First-principles data

Compound, Space group, Case, Method, Remark, Isotropic ⁶⁹Ga hyperfine coupling a [MHz], Axial ⁶⁹Ga hyperfine coupling b (A∥ = a + 2b) [MHz]
wurtzite GaN, #186, "pair made of Ga-site Fe and a N vacancy, charge 0, spin 2, about Cs symmetry, nucleus: Ga with 4 N at 1.91 to 1.96 Å, 3.21 Å from the atom with the most spin, mean of 2 alike", DD-PBE0 on HSE06 geometries, the isotropic part lacks core polarization, 5.16, 0.73